Crystal & Symmetry & System & Method & Result \\
\hline
NbNi2Si2 & I4/mmm & aluminum on the nickel site, 1 of 10 replaced & r2SCAN+rVV10 & substitution energy 1.00 eV \\
orthorhombic iron disilicide & - & cadmium on the silicon site (site 2 of 2), 6.25% Cd substitution & TASK & computed gap between filled and empty levels 0.085 eV \\